Simulation summary

Calculations on the complex of MoO$_2$(CH$_3$)Cl with In(CH$_3$)$_2$Cl formed when MoO$_2$Cl$_2$ and In(CH$_3$)$_3$ exchange ligands in the gas phase (singlet) with ωB97X-D3(BJ) yield a distance between the In and Cl atoms that become bonded in the reaction of 2.51 angstrom and a Mayer bond order of the In–Cl bond formed in the reaction of 0.46.

Calculations on the gas-phase protolysis In(CH3)Cl2 + HCl → InCl3 + CH4 with ωB97X-D3(BJ) yield a newly formed In–Cl bond distance in product 1 of 2.28 angstrom, a Mayer bond order of the new In-Cl bond in the first product of 1.06, a first product's Hirshfeld charge on indium of 0.67 e, a H-C distance (new bond, second product) of 1.10 angstrom and a Mayer bond index for the H-C bond formed in the second product of 1.00.

With ωB97X-D3(BJ), we obtain for the gas-phase adduct of InCl2F with HF preceding protonolysis to InClF2 and HCl (singlet state) a d(In–Cl) for the bond broken by the reaction of 2.32 angstrom, a Mayer bond order of the In–Cl bond broken in the reaction of 0.94, a d(H–F) for the bond broken by the reaction of 0.95 angstrom, a Mayer bond order of the H–F bond broken in the reaction of 0.89, a distance between the In and F atoms that become bonded in the reaction of 2.38 angstrom and a Mayer bond order of the In–F bond formed in the reaction of 0.21.